{"formula": "alpha-quartz silica", "case": "sodium interstitial adjacent to a tin substitutional on silicon, charge 0, spin 1/2, about C1 symmetry, nucleus: O with 1 Si at 1.60 Å, 1 Sn at 2.05 Å and 1 Na at 2.42 Å, 2.05 Å from the atom with the most spin", "xc": "PBEsol on HSE06 geometries", "isotropic ¹⁷O hyperfine coupling a [MHz]": -87.2, "axial ¹⁷O hyperfine coupling b (A∥ = a + 2b) [MHz]": -27.0, "quadrupole coupling eQVzz/h of ¹⁷O [MHz]": 3.92, "net spin on the atom (in its Voronoi cell) [electrons]": 0.171}